Relaxed structures from a DFT study of Ti on Ga's site near the interface of amorphous Al2O3 on amorphous InGa3Zn2O8

They can include metastable forms and reference structures, such as a clean host or a free molecule. Learned potentials proposed many of the starting structures, and made any amorphous part.

A periodic cell (Al104Ga59In20O316TiZn40, net moment 1 μB), relaxed in HSE06:
540
Lattice="11 11 0 -11 11 0 0 0 25.3497" pbc="T T T"
Ga -2.633 3.941 0.223
O -3.138 9.362 0.221
O 7.862 9.363 0.218
Ga -2.633 14.94 0.221
O 0.271 9.9 0.274
O 0.272 20.9 0.273
In 2.526 3.897 0.402
In 2.526 14.899 0.403
O -5.393 7.194 0.706
O 5.608 7.193 0.705
Zn -3.469 11.304 0.699
Zn 7.53 11.305 0.699
Zn -7.416 11.681 0.669
Zn 3.582 11.684 0.668
Ga -1.422 9.082 0.924
Ga -5.463 16.241 0.942
Ga 5.537 16.242 0.946
Ga -1.422 20.083 0.921
Ga 3.435 7.335 0.977
Ga 3.437 18.336 0.979
O -2.057 5.493 1.147
O 3.681 5.467 1.115
O -2.056 16.492 1.143
O 3.681 16.468 1.117
In -0.027 6.191 1.233
O 1.508 7.717 1.171
O -5.214 14.184 1.195
O 5.784 14.186 1.196
In -0.026 17.19 1.23
O 1.508 18.717 1.17
O -2.023 2.861 1.598
O -2.024 13.859 1.596
O 0.334 0.993 1.732
Zn -0.074 2.88 1.656
O -7.725 10.123 1.743
O 3.273 10.125 1.741
O 0.333 11.993 1.732
O -8.035 13.304 1.669
O 2.964 13.306 1.67
Zn -0.074 13.881 1.653
Zn -9.568 9.693 1.884
Zn 1.431 9.693 1.885
O -2.027 10.539 2.142
O 8.973 10.539 2.14
O -4.723 11.352 2.192
O 6.278 11.355 2.193
O 0.736 4.484 2.338
O -1.129 7.799 2.324
O 0.738 15.483 2.336
O -1.129 18.798 2.319
Ga -4.958 13.097 2.612
Ga 6.041 13.099 2.614
O -7.076 7.818 2.749
O 3.925 7.82 2.744
O -5.019 5.518 2.782
Zn -2.702 6.413 2.772
O -5.018 16.516 2.778
Zn -2.701 17.411 2.768
O -3.758 8.002 3.103
O 7.243 8.002 3.098
Ga -0.718 11.386 3.13
Ga 10.281 11.386 3.13
Zn -2.32 3.67 3.281
Ga -5.394 7.295 3.317
Ga 5.607 7.293 3.309
Zn -2.32 14.664 3.28
Ga -7.159 9.881 3.454
Ga 3.842 9.885 3.451
In -3.719 10.008 3.474
In 7.282 10.008 3.471
Ga -8.178 13.021 3.453
Ga 2.822 13.024 3.454
O 0.368 9.843 3.589
O 0.368 20.842 3.587
O 0.945 6.736 3.884
O -3.726 13.44 3.941
O 7.275 13.446 3.941
O -6.351 13.543 3.853
O 4.648 13.547 3.856
Zn -6.229 15.58 3.903
Zn 4.77 15.584 3.909
O 0.942 17.734 3.884
Ga -0.295 8.085 3.96
Ga -0.297 19.084 3.954
Ga 1.256 4.827 4.072
O -8.14 11.361 4.136
O 2.861 11.363 4.135
Ga 1.254 15.824 4.072
O -1.003 1.835 4.282
O -2.317 5.237 4.308
Zn 2.8 7.14 4.288
O -1.004 12.833 4.283
O -2.317 16.233 4.303
Zn 2.796 18.139 4.293
O -5.589 9.75 4.383
O 5.412 9.755 4.381
O 1.755 2.961 4.568
O 1.754 13.961 4.571
O 3.097 5.214 4.657
O 3.095 16.213 4.663
O -8.052 8.92 5.012
O 2.949 8.921 5.007
O -2.385 10.667 4.956
O 8.613 10.672 4.953
O -5.875 7.214 5.144
O 5.127 7.216 5.136
Zn -9.41 10.34 5.116
Zn 1.592 10.341 5.115
Ga -2.702 12.51 5.215
Ga 8.297 12.515 5.214
O -0.973 8.021 5.634
Ga -5.526 13.452 5.558
Ga 5.471 13.457 5.562
O -5.104 15.258 5.617
O 5.897 15.262 5.622
O -0.985 19.02 5.622
O 0.517 4.701 5.813
O 0.514 15.7 5.814
Zn -0.308 2.913 5.863
Zn -0.31 13.913 5.868
Ga -6.398 8.843 5.962
Ga 4.605 8.848 5.955
O -4.367 12.152 6.116
O 6.632 12.159 6.117
In -3.201 4.975 6.211
In -3.203 15.972 6.204
Zn 4.796 5.866 6.411
Zn 4.796 16.865 6.422
O -2.253 2.851 6.503
In 2.434 3.863 6.507
O -2.254 13.846 6.503
In 2.43 14.869 6.512
Zn -0.258 6.337 6.589
Zn -0.262 17.343 6.579
In -1.89 9.569 6.711
In 9.106 9.569 6.705
O 0.581 10.294 6.703
O -6.96 13.441 6.731
O 4.037 13.448 6.735
O 0.574 21.295 6.702
O -6.467 10.431 6.983
O 4.528 10.438 6.977
O -3.909 9.172 7.235
O 7.083 9.179 7.223
O 0.955 2.48 7.443
Ga -4.701 10.812 7.381
Ga 6.294 10.819 7.379
O -1.817 5.716 7.471
O 1.323 7.061 7.482
O 0.954 13.48 7.451
O -1.818 16.712 7.458
O 1.325 18.065 7.464
O -4.697 17.01 7.648
O 3.618 5.085 7.726
O -4.698 6.009 7.659
O 3.613 16.09 7.737
O -6.784 8.037 7.777
O 4.217 8.042 7.764
Ga 0.856 8.752 7.788
Zn -9.515 11.604 7.772
Zn 1.489 11.606 7.769
Ga 0.848 19.751 7.786
O -2.137 11.253 8.099
O 8.86 11.258 8.096
Ga -6.566 12.917 8.44
Ga 4.43 12.924 8.445
O -0.888 8.836 8.474
In -2.961 13.208 8.494
In 8.038 13.216 8.493
O -0.901 19.811 8.451
Zn 2.869 6.691 8.708
Ga -7.143 9.774 8.658
Ga 3.857 9.777 8.65
O -4.882 12.164 8.697
O 6.115 12.169 8.698
Zn 2.856 17.695 8.705
In -4.828 7.822 8.78
In 6.169 7.826 8.762
O -8.965 9.513 8.915
O 2.041 9.511 8.92
O -7.855 11.727 8.873
O 3.142 11.731 8.875
Ga -5.559 15.83 8.935
Ga 5.443 15.831 8.951
O -3.882 3.99 9.065
O -3.881 14.989 9.054
Ga 0.368 2.75 9.212
Zn -2.225 5.129 9.243
Ga 0.373 13.741 9.224
Zn -2.207 16.107 9.223
O -1.35 3.22 9.543
O -1.348 14.214 9.541
O -5.524 9.701 9.62
O 5.473 9.705 9.613
O -6.521 14.296 9.643
O 0.266 0.885 9.69
O 0.26 11.874 9.705
O 4.478 14.299 9.651
Ga -1.405 10.949 9.806
Ga 9.6 10.97 9.798
O 1.598 3.956 9.857
Ga -1.504 7.911 9.928
O 1.597 14.957 9.864
Ga -1.515 18.923 9.93
O -6.139 6.294 9.975
O 4.842 6.294 9.951
O -3.223 7.314 9.975
O -3.243 18.354 9.985
O -0.948 6.235 10.389
Zn -9.067 11.039 10.362
Zn 1.933 11.041 10.364
O -0.967 17.234 10.37
O 2.1 6.899 10.645
Zn -4.711 11.245 10.565
Zn 6.286 11.248 10.562
O -2.784 12.019 10.572
O 8.217 12.024 10.574
O 2.079 17.906 10.631
Ga 3.074 3.334 10.826
Ga 3.078 14.353 10.839
O -1.207 9.478 10.993
O -1.148 20.501 10.961
In 0.721 5.395 11.211
In 0.702 16.402 11.203
O -8.007 9.792 11.338
O 2.983 9.796 11.348
O -8.554 12.736 11.51
O 2.452 12.747 11.518
In -1.837 2.603 11.694
In -1.838 13.594 11.694
Zn -3.151 17.286 11.705
Zn -3.136 6.31 11.753
Ga 4.438 6.316 11.758
Ga 4.468 17.348 11.781
Ga 2.214 8.269 11.904
Ga 2.22 19.267 11.895
O 3.556 4.635 12.049
O -0.016 3.547 12.08
O -5.669 12.014 12.079
O 5.341 11.995 12.096
O -0.018 14.548 12.073
O -2.801 15.439 12.146
O 3.587 15.654 12.055
O -2.808 4.444 12.155
O -4.9 6.9 12.428
O 6.076 6.758 12.456
Zn -7.312 11.14 12.538
Zn 3.681 11.149 12.538
O -0.69 1.055 12.814
Ga 1.085 1.534 12.801
O -0.691 12.061 12.819
Ga 1.085 12.538 12.805
O -2.436 18.892 12.846
Ga -1.074 20.141 12.819
Ga -1.129 9.104 12.85
O 3.528 7.461 12.972
O -2.484 7.845 12.972
O 0.643 8.326 12.999
O 3.518 18.457 12.978
O 0.666 19.337 13.004
O 0.666 5.649 13.309
O 0.648 16.654 13.302
Ga -4.794 12.846 13.426
Ga 6.214 12.822 13.448
Ti 6.775 8.252 13.497
O -9.014 11.057 13.521
O 1.985 11.063 13.527
Ga -4.241 8.237 13.556
O -2.953 13.092 13.623
O 8.056 13.09 13.638
O 6.014 14.637 13.706
O -4.99 14.652 13.707
Al -3.165 4.082 13.846
Al 0.155 4.063 13.848
O -4.42 10.029 13.801
Zn -6.864 15.127 13.783
Al -3.168 15.096 13.838
Al 0.145 15.065 13.839
Zn 4.146 15.123 13.789
O 6.618 10.077 13.871
O 1.378 2.795 14.046
O 1.373 13.803 14.047
Al 0.725 7.067 14.286
Al 0.717 18.069 14.284
O -1.273 10.025 14.437
O 9.726 10.028 14.423
O -1.456 4.028 14.605
Ga -1.542 11.944 14.58
Ga 9.463 11.947 14.585
O -1.463 15.022 14.601
O -3.487 5.601 14.811
Al -7.238 7.499 14.823
Al 3.767 7.499 14.819
O -3.487 16.623 14.797
O 4.217 5.699 15.024
O 4.225 16.707 15.024
O -5.204 7.614 15.107
O 5.747 7.622 15.113
O -7.595 9.299 15.097
O 3.401 9.3 15.103
O -5.46 12.355 15.134
Al -8.956 10.475 15.156
Al 2.044 10.478 15.161
O 5.547 12.376 15.171
O 2.119 6.816 15.275
O -0.645 7.289 15.335
Al -4.499 10.838 15.334
O 2.112 17.81 15.27
O -0.664 18.295 15.322
Al 6.512 10.876 15.403
O 3.328 3.431 15.525
O 3.326 14.439 15.525
Al -5.104 5.798 15.642
Al -5.11 16.802 15.63
Al -2.204 6.497 15.738
Al 1.517 2.519 15.822
Al 1.508 13.519 15.823
Al -2.222 17.509 15.756
O -0.423 1.916 15.88
O 0.857 4.3 15.882
Al 2.561 5.137 15.865
Al -1.015 9.002 15.938
O -2.906 11.374 15.92
O -0.428 12.913 15.878
O 0.851 15.301 15.889
Al 2.556 16.136 15.863
Al -1.025 20.01 15.926
O 0.709 9.664 16.044
O 8.121 11.379 15.954
O 0.705 20.663 16.039
O -2.694 8.222 16.098
O -8.666 11.959 16.053
O 2.333 11.964 16.055
O -2.703 19.237 16.106
Al -6.164 13.704 16.175
Al 4.829 13.717 16.195
Al -1.125 3.577 16.386
Al -1.132 14.574 16.381
O -5.223 9.8 16.534
O -5.136 15.137 16.49
O 5.862 15.142 16.506
O 5.765 9.807 16.556
Al 6.619 8.219 16.748
Al 4.101 9.348 16.75
Al -6.889 9.351 16.742
Al -4.362 8.218 16.75
O -1.938 5.196 16.943
O -1.946 16.19 16.937
O -2.825 2.89 16.97
O -6.895 7.639 17.014
O 4.103 7.643 17.042
O -2.832 13.88 16.963
O -4.244 6.382 17.186
O -4.239 17.382 17.172
Al -3.608 4.439 17.368
Al -3.613 15.429 17.364
Al -2.943 12.219 17.48
Al 8.07 12.235 17.504
O 2.652 5.307 17.611
O -8.046 10.198 17.638
O 2.95 10.205 17.643
O 2.653 16.308 17.607
O -6.597 12.95 17.669
O 4.392 12.961 17.683
O 1.643 2.579 17.773
Al 1.201 9.633 17.776
O 1.634 13.579 17.773
Al 1.201 20.632 17.772
Al -8.224 12.031 17.913
Al 2.77 12.035 17.918
O -0.719 9.132 18.117
Al 2.937 17.978 18.148
O -0.715 20.135 18.123
O -0.571 3.489 18.199
Al 2.932 6.976 18.16
O 1.482 7.969 18.241
O -0.581 14.487 18.197
O 1.484 18.967 18.233
Al 1.279 4.347 18.345
O -4.367 11.623 18.337
O 6.634 11.633 18.337
Al 1.275 15.348 18.337
Al 0.034 1.821 18.535
O -4.065 8.541 18.477
O 6.927 8.537 18.477
O -1.538 11.835 18.482
O 9.471 11.844 18.503
Al 0.023 12.821 18.533
O 0.219 5.747 18.606
O -10.003 11.227 18.582
O 0.989 11.228 18.583
O 0.214 16.747 18.598
Al -3.655 6.841 18.942
Al -3.659 17.84 18.937
Al -1.438 5.077 18.957
Al -0.158 7.453 18.964
Al -1.441 16.075 18.952
Al -0.159 18.453 18.959
O -3.394 4.794 19.09
O -1.91 6.879 19.09
O -3.399 15.793 19.084
O -1.913 17.878 19.08
Al -5.766 12.558 19.214
Al 5.229 12.562 19.222
Al -1.442 10.27 19.343
Al 9.56 10.269 19.348
Al -4.528 10.067 19.395
Al 6.47 10.068 19.391
O -6.189 9.365 19.64
O 4.81 9.367 19.645
O -7.505 11.939 19.666
O 3.488 11.939 19.674
O 3.549 6.803 19.783
O 3.554 17.802 19.772
O 1.977 4.257 20.073
O -4.946 6.447 20.097
O 6.051 6.445 20.093
O -4.943 13.918 20.134
O 6.057 13.92 20.138
O 1.975 15.258 20.067
O 0.581 1.911 20.248
O -2.936 10.097 20.221
O 8.062 10.095 20.218
O 0.572 12.913 20.246
Al -9.915 11.164 20.475
Al 1.082 11.166 20.474
Al -4.764 15.706 20.526
Al 6.237 15.707 20.529
Al -6.001 7.843 20.626
Al 4.999 7.843 20.627
O -8.806 9.752 20.592
O 2.189 9.751 20.592
O -5.189 11.47 20.626
O 5.813 11.472 20.625
O -1.125 4.71 20.68
O 0.276 7.509 20.684
Al -7.129 10.476 20.671
Al 3.865 10.473 20.675
O -1.128 15.713 20.675
O 0.275 18.51 20.678
Al 3.033 5.503 20.828
O -0.464 10.342 20.772
Al 3.032 16.503 20.819
O -0.462 21.342 20.776
Al 1.402 3.044 21.248
Al 1.399 14.046 21.243
O 4.458 4.603 21.394
O 4.456 15.605 21.391
Al 0.134 5.837 21.533
Al 1.817 8.159 21.532
Al -4.334 12.824 21.481
Al 6.666 12.825 21.484
Al 0.132 16.838 21.528
Al 1.817 19.159 21.529
O -4.657 8.612 21.584
O 6.344 8.608 21.587
O 1.889 6.26 21.928
O -7.318 8.208 21.875
O 3.682 8.214 21.877
Al -3.295 9.585 21.882
Al 7.703 9.585 21.881
O 1.889 17.26 21.92
O -3.727 4.885 22.035
O -2.66 13.355 21.976
O 8.34 13.356 21.978
O -3.728 15.885 22.032
Al -2.04 4.225 22.148
Al -2.04 15.226 22.145
O -9.901 11.413 22.271
O 1.098 11.415 22.269
O -8.225 13.453 22.256
O 2.771 13.457 22.254
O 0.505 3.991 22.395
O 0.501 14.992 22.391
O -6.996 10.938 22.477
O 4.003 10.941 22.478
Al -0.282 10.188 22.585
Al -0.281 21.188 22.588
O -1.811 9.065 22.711
Al -6.777 14.387 22.659
Al 4.221 14.39 22.658
O -1.812 20.067 22.71
O -1.13 6.042 22.767
O -3.802 11.107 22.843
O 7.197 11.109 22.843
O -5.29 13.451 22.845
O 5.709 13.454 22.845
O -1.13 17.043 22.763
O 0.904 8.839 23.035
Al -8.43 11.826 23.039
Al 2.568 11.83 23.038
O 0.905 19.837 23.033
Al -4.348 5.777 23.442
O -5.914 6.409 23.423
O 5.086 6.41 23.422
Al -4.348 16.777 23.439
Al -1.671 7.484 23.541
Al -6.708 7.926 23.476
Al 4.292 7.928 23.476
Al -5.533 10.817 23.51
Al 5.465 10.819 23.512
Al -2.474 12.367 23.461
Al 8.526 12.367 23.462
Al -1.672 18.484 23.538
O -1.678 3.781 23.943
O -0.971 11.483 23.867
O 10.029 11.483 23.868
O -1.678 14.781 23.94
O -3.342 7.121 24.026
O -3.342 18.121 24.025
Al 0.087 3.973 24.066
O -5.535 9.155 24.129
O 5.464 9.157 24.13
Al 0.087 14.973 24.063
O -6.889 14.485 24.417
O 4.109 14.486 24.416
O 2.962 8.034 24.631
O 2.963 19.034 24.631
O -8.851 11.556 24.691
O 2.148 11.558 24.689
O -4.305 4.596 24.83
Al 1.126 8.399 24.776
Al -5.234 13.59 24.767
Al 5.764 13.592 24.768
O -4.305 15.595 24.828
Al 1.127 19.398 24.775
O -5.829 11.862 24.899
O 5.17 11.864 24.9
O -3.418 12.908 24.864
O 7.581 12.909 24.865
O 0.969 5.153 25.011
O -0.66 7.711 24.983
Al -4.351 8.197 25.05
Al 6.65 8.197 25.048
O 0.969 16.153 25.008
O -0.659 18.71 24.98
O 0.561 2.598 25.066
O 0.559 13.598 25.064
Al 0.439 0.756 25.217
Al 0.438 11.756 25.216
